Calculations on Nb cluster with 5 atoms on Ir(111) (not reacted with the substrate) with r²SCAN+rVV10 (remark: this method missed its lab check; the program warned about an electronic state) yield an E_upright/heaped − E_flat of 1.25 eV.
With r2SCAN, we obtain for an O atom (bonded to 4 In; 3.56 Å from the defect) at an O vacancy holding two H (charge 0; as two H on metals; the missing O was bonded to 4 In; nearest metals In at 2.1 Å, In at 2.3 Å, In at 2.4 Å, In at 2.8 Å and Zn at 3.7 Å) in indium zinc oxide (amorphous, 2 In per 1 Zn) (remark: not checked against measurements; a learned potential made the glass; with the core hole its sign may differ) an O 1s binding energy shift without final-state effects, relative to the O average in the defect-free film of -0.14 eV and an O 1s BE shift (initial state only, same atom, defective minus pristine) of 0.10 eV.
With r²SCAN ΔSCF, we obtain for an O atom (bonded to 3 Hf at 2.00 to 2.15 Å; 2.8 Å from the defect's centre; 3.1 Å into the amorphous HfO2 from the electrode's outer plane) at interstitial N (0.9 Å outside the electrode's outer plane) in a stack of amorphous HfO2 between Pt(111) electrodes (remark: atoms' shifts narrowly missed their lab check; one small model of the interface; the stack has a lower, rebuilt form; the oxide's binding energies are probably too high) an O 1s CEBE (zero at EF, scale calibrated to one measured line) of 529.30 eV.
With HSE06 on r²SCAN+rVV10 geometries, we obtain for wurtzite AlN alloyed with Mg and Sn at 25% and 25% of the cation sites, respectively (no applied stress, one quasirandom Al₂₄Mg₁₂Sn₁₂N₄₈ supercell, lowest-energy route found for polarity inversion of 48 f.u., path unconstrained) a calculated energy gap (at the transition state) of 1.58 eV.
With r²SCAN ΔSCF on r²SCAN+rVV10 geometries, we obtain for a C atom (bonded to O and Mo, and to O of the surface) of intact adsorbed Mo(CO)6 on bare monoclinic HfO2(001) (coverage 0.95 per nm²) (remark: not checked against measurements; the surface is metastable, as it has a lower form; a bond of the surface opens) a C 1s XPS chemical shift vs. C bonded to O and Mo in gaseous molybdenum hexacarbonyl of -0.81 eV, an initial-state part of the C 1s shift (relative to C bonded to O and Mo in gaseous hexacarbonylmolybdenum) of 0.74 eV and a final-state (screening) part of the C 1s shift (relative to C bonded to O and Mo in gaseous hexacarbonylmolybdenum) of -1.55 eV.
With r²SCAN with HSE06 band edges + a polaron self-interaction correction, we obtain for K_Ca in fluorite CaF₂ (optimal growth conditions for doping, K at -4.77 eV and Ca at -10.54 eV on a chemical-potential scale where the pure elements are 0) (remark: not checked against measurements) a formation energy at the VBM for charge state 0 of 0.83 eV.
With r²SCAN on HSE06 geometries, we obtain for Ge on Al's site next to S on N's site in wurtzite AlN (space group P63mc) (charge -1, spin 1/2, about Cs symmetry, nucleus: N with 4 Al at 1.81 to 2.03 Å, 2.57 Å from the atom with the most spin) (remark: in a test radical the isotropic part was over 25% off the all-electron value) an a_iso(¹⁴N) of 5.80 MHz and a ¹⁴N anisotropic hyperfine constant b (A∥ = a + 2b) of 1.55 MHz.
With PBE0-D3(BJ) on r²SCAN+rVV10 geometries, we obtain for the reaction Si-O + H2S → Si-SH + H-O of one molecule with one Si-O bond in porous OSG (SiCOH) network of composition Si₂₇C₁₈O₄₅H₅₄ with three Si atoms for every two methyl groups (at one Si–O–Si linkage of 144°, 1.63 Å breaking bond selected for a low-energy saddle point, target Si bonded to 3 O and 1 C, leaving O to 2 Si) (remark: not checked against measurements; the glass is a bond-switching model) an energy of the molecular precursor state relative to the gas-phase molecule plus the empty glass of -0.27 eV.
Calculations on the reaction S(g) → S(surface) on rearranged bare-surface C54-TiSi₂(001) with 11.5 S atoms per nm² adsorbed (surface unit cell of 1.57 nm²) with r²SCAN+rVV10 (remark: not checked against measurements; a rebuilt layer, which a real surface needn't reach) yield an integral reaction energy at this coverage, averaged from zero coverage of -4.61 eV.
With harmonic transition-state theory on optB88-vdW//rev-vdW-DF2, we obtain for the reaction CH3CHCH3* → CH3CCH3* + H* on Al-terminated Ni2Al3(10-11) (remark: the same calculation in rev-vdW-DF2 missed its lab check on barriers) a base-10 logarithm of the forward reaction rate constant in s⁻¹ at 200 °C of 0.6, a base-10 logarithm of the forward reaction rate constant in s⁻¹ at 300 °C of 2.9, a base-10 logarithm of the forward reaction rate constant in s⁻¹ at 400 °C of 4.5 and a log10 of the reverse reaction rate per site in s⁻¹ at unit coverages and 300 °C of 3.1.
With r²SCAN+rVV10, we obtain for a C atom (in C5H16NSi, which has no bond to the surface; bonded to 3 H and N; C-N 1.48 Å) of reacted SiMe3(NMe2) (turned into C5H16NSi (with H from the slab, with no bond to the surface)) on amorphous Ta₂O₅ with a surface OH density of 4.7 nm⁻² (adsorbate coverage of 0.79 per nm²) (remark: one small patch, and a learned potential made the glass; the surface is metastable, as it has a lower form; other products may be lower) a bond distance R(C–H) of 1.09 Å and a Δz above the uppermost heavy atom of the adsorbate-free surface of 1.8 Å.
Calculations on F on O's site next to N on O's site in HfSiO4 (space group I41/amd) (charge -1, spin 1/2, about Cs symmetry, nucleus: O with 1 Si at 1.65 Å and 2 Hf at 2.08 to 2.25 Å, 1.65 Å from the atom with the most spin, mean of 2 alike) with HSE06 (remark: this charge is never the stable one; the sign means little, as η is near 1) yield a ¹⁷O quadrupole coupling constant of 2.74 MHz and a ηQ of 0.92.
Calculations on an O atom (bonded to 1 In and 3 Zn; to 2 In and 2 Zn without the defect; 2.79 Å from the defect) at an O vacancy holding two H (charge 0; as two H on metals; the missing O was bonded to 3 In; nearest metals In at 2.0 Å, In at 2.1 Å, In at 2.2 Å, In at 3.3 Å and Zn at 3.3 Å) in indium zinc oxide (amorphous, 5 In per 1 Zn) with r2SCAN (remark: such values missed their lab check; a learned potential made the glass) yield a nuclear quadrupole coupling constant C_Q of ¹⁷O of -2.08 MHz and an asymmetry parameter η of the electric field gradient tensor of 0.55.
With r²SCAN+rVV10 on rescaled r²SCAN geometries, we obtain for F hopping between interstitial positions in titanium tantalum nitride TiTaN₂ (space group I4₁/amd) (remark: not checked against measurements; the real crystal is probably full of vacancies, unlike this ideal one) a diffusion barrier in the (001) plane without zero-point correction of 1.00 eV and an Em in the (001) plane (incl. r2SCAN ZPE) of 1.00 eV.
Calculations on thermal (plasma-free) ALD of Mo on Mo(111), Mo(CO)₆ + N₂H₄ chemistry (doses: 10 Pa for 2 s then 100 Pa for 10 s, with 5 s purges) with a mean-field microkinetic model on rev-vdW-DF2 (worse than guessing on published processes) (remark: this model missed its lab check; the model has no sink for the precursor's carbon, so any that stays limits growth; saturation is unsure, as dense layers rebuild the surface; unlimited, CVD-like growth from an endless supply of gas, with solid C favoured; the precursor alone deposits more if its residues can form a compound; not yet steady) yield a net growth per cycle of molybdenum at a deposition temperature of 200 °C of 57 atoms/nm².
With ωB97M-V//ωB97X-D3(BJ), we obtain for the gas-phase conversion of MoBr₄ to Mo(HCOO)Br₃ via protonolysis by HCOOH with release of HBr (remark: this method missed its lab check on activation energies) a 298 K activation enthalpy for the triplet channel measured from the separated-reactant asymptote of 26.4 kJ/mol.
Calculations on Nb at the coincidence interface of Rh(111) with O-terminated α-quartz SiO2(0001) (one solute atom per 0.81 nm², matched at 13:4 surface cells, rotated by 13.9°, SiO2 strained by -1.5% and -1.5%) with r2SCAN (remark: this method missed its lab check; an idealized interface, with no sites tried inside the SiO2; may depend strongly on the coverage; the host has moments that may be an artifact; the fracture surfaces are metastable; the bare oxygen-rich face may have a lower form) yield a Rice-Wang ΔW_sep per solute, solute retained on the cleaved Rh surface (< 0 embrittling) of 2.24 eV and a change in work of separation per unit area (solute on the Rh fracture surface) of 0.44 J/m2.
With rev-vdW-DF2, we obtain for SiN(C(CH₃)(NCH₃))(CH₃)* on NiSi(010), Ni/Si termination, axis setting b < a < c (remark: this method missed its lab check) a formation energy w.r.t. CH₄(g) + NH₃(g) + SiH₄(g) + H₂(g) of 2.14 eV.
Calculations on a C atom (in C9H21O3Ti; bonded to 3 H and C; one of 6 alike) of the adsorbed product of the step Ti(OiPr)4 → Ti(OiPr)3* + OiPr* on bare TiN(100) surface (adsorbate coverage of 0.86 per nm²) with r²SCAN+rVV10 (remark: not fully relaxed in its magnetic state; the product may have lower forms) yield a bond distance R(C–H) of 1.09 Å, a r(C-C) of 1.52 Å and a Δz above the uppermost heavy atom of the adsorbate-free surface of 3.4 Å.
With RPBE, we obtain for tantalum atom replacing iridium at the Σ3 [11̄0](111) symmetric tilt grain boundary in IrAl of CsCl type (one impurity atom per 0.62 nm²) (remark: not checked against measurements; the fracture surfaces are metastable) a free-surface minus interface segregation energy per solute atom (Rice-Wang, negative = embrittling), with the most stable site on either fracture surface of -1.47 eV.
With rev-vdW-DF2, we obtain for the reaction CH3CH(CH3)OH* → CH3CH(CH2)OH* + H* on Ru(0001) precovered with 1.9 (MeCp) per nm² (1.59 nm² cell) (remark: this method missed its lab check on clean surfaces' barriers) a forward activation barrier from the adsorbed reactant of 0.77 eV.
Calculations on aluminum interstitial at the C-core 90-degree Shockley partial in SiC (space group F4̄3m) (Burgers vector 1/6⟨112⟩, line along ⟨110⟩, glide plane (111), core structure: glide set, with the double-period reconstruction, one defect per 12.3 Å of line) with r2SCAN yield a distance between Al and its closest neighboring atom at the core, charge +1 of 1.84 Å, a Löwdin Q(Al), core site, charge state +1 of 0.91 e, a separation between the most favourable binding site and the centre of the dislocation core in charge state +1 of 1.7 Å and a Voronoi excess volume, before segregation, of its most favourable core site at charge +1 of 1.3 %.
Calculations on an Pt atom inserted into amorphous Ru₄₆W₂₈N₂₆ (initially placed in the largest voids and relaxed, averaged over sites) with PBEsol on r²SCAN geometries (remark: the same calculation in r2SCAN missed its lab check; a learned potential made the glass; single hops understate the barrier to diffusion) yield a minimum migration energy for one hop of 1.13 eV.
With HSE06, we obtain for As_Zn in wurtzite ZnO (space group P6₃mc) (total magnetic moment 0 μB for q = +3 and 1 μB for q = +2) (remark: one charge is never the lowest (negative U)) a configuration coordinate displacement ΔQ for the +3/+2 transition of 2.36 amu^½ Å and a maximum displacement of any atom between the q = +3 and q = +2 geometries of 0.18 Å.
Calculations on Zr diffusion via vacancies in molybdenum carbide Mo₂C (space group Pbcn) (Mo-site substitution plus Mo vacancy, a < c < b cell convention) with RPBE on r²SCAN geometries (remark: not checked against measurements; activation energies built on it missed their lab check) yield an in-plane migration barrier, (010) plane of 2.59 eV, an upper bound on the migration barrier for three-dimensional diffusion of 2.64 eV and a maximum saddle-point energy of the dopant-moving jumps, with the lowest dopant–vacancy pair as zero of 1.66 eV.
Calculations on the (Oᵢ–Zr_Si) defect complex in quartz (SiO₂) (space group P3₂21) (total magnetic moment 0 μB for q = 0 and 1 μB for q = -1) with HSE06 (remark: a lower electronic state was found; such barriers missed their lab check, and real ones can be far lower) yield a height of the crossing point above the initial-state minimum in the configuration coordinate diagram, hole capture at q = -1 of 0.24 eV.
Calculations on O_i in the interfacial region of SiO₂ on Si(111) (depth of 5.6 Å in amorphous SiO₂ from interface 2, 2 Si neighbor(s) in charge state 0, 2 Si neighbor(s) in charge state -2) with TASK (remark: one site in one model; one charge is only metastable; the defect moves or rebonds away from this site; its depth differs with its charge; the same calculation in HSE06 missed its lab check) yield an E(0/-2) − EV, with EV of Si of -0.46 eV and an E(-1/-2) − EV, with EV of Si of -0.43 eV.
Calculations on Si–C bond cleavage in the SiC or SiCO cluster model Si(OH)₃-CH₂Si(OH)₃ by HF in aqueous solution (3 additional explicit H₂O, etchant at 1 mol L⁻¹, associative reaction path) with ωB97M-V/SMD//B3LYP-D4 (remark: this method missed its lab check) yield a G(reactant complex) − G(separated reactants) at 25 °C of 23.8 kJ/mol, a Gibbs free energy of the first transition state (Si-F bond formation and H transfer) relative to the separated reactants at 25 °C of 70.5 kJ/mol, a Gibbs free energy of the intermediate (adduct) relative to the separated reactants at 25 °C of 60.0 kJ/mol, a free energy of the second transition state (Si–C bond breaking, 3 hydrogen transfers) with respect to the isolated reactants at 25 °C of 147.8 kJ/mol and a Gibbs free energy of the product complex relative to the separated reactants at 25 °C of -87.5 kJ/mol.
Calculations on H diffusion along the Σ11 [11̄0] symmetric tilt boundary with a (113) boundary plane in fcc Cu with r2SCAN (remark: this method missed its lab check) yield a segregation energy, E_seg, with respect to the most stable bulk site in Cu (negative for attraction) of -0.11 eV.
Calculations on La-substituted m-phase Hf₀.₂₅Zr₀.₇₅O₂ (P21/c) with a La cation fraction of 6.25% and a compensating O-vacancy fraction of 1.56% (zero stress, one Zr₂₃Hf₇La₂O₆₃ special quasirandom structure (SQS)) with r2SCAN (remark: not checked against measurements) yield a pseudocubic lattice parameter, shortest axis of 5.165 Å, a pseudocubic lattice parameter bpc, with apc ≤ bpc ≤ cpc of 5.259 Å and a max(apc, bpc, cpc) of 5.332 Å.
Calculations on the reaction Rh(CH2CHCH2)(CO)2* → Rh(CH2CHCH2)(CO)* + CO* on Al/Rh-terminated RhAl(110) precovered with 4.0 Al(CH3) per nm² (1.01 nm² cell) with harmonic transition-state theory on r²SCAN+rVV10//rev-vdW-DF2 (remark: the same calculation in rev-vdW-DF2 missed its lab check on clean surfaces' barriers; an adsorbed state may be short-lived) yield a base-10 logarithm of the forward reaction rate constant in s⁻¹ at 200 °C of 11.3, a base-10 logarithm of the forward reaction rate constant in s⁻¹ at 300 °C of 11.6 and a base-10 logarithm of the forward reaction rate constant in s⁻¹ at 400 °C of 11.8.
With ωB97M-V/C-PCM//B3LYP-D4, we obtain for the aqueous cleavage of the Si-O bond of Si(OH)2-O in the ring Si(OH)2O(SiH2O)4 (a cluster model of SiO2) by two HF (3 extra explicit H2O, [preassociated etchant] = 1 M, associative mechanism) (remark: this method missed its lab check; in ωB97M-V/SMD it lies below a neighboring minimum, so is no barrier from that side; a structure keeps a stray imaginary mode) a Gibbs free energy of TS3 (Si-O bond cleavage) relative to the separated reactants at 25 °C of 38.9 kJ/mol.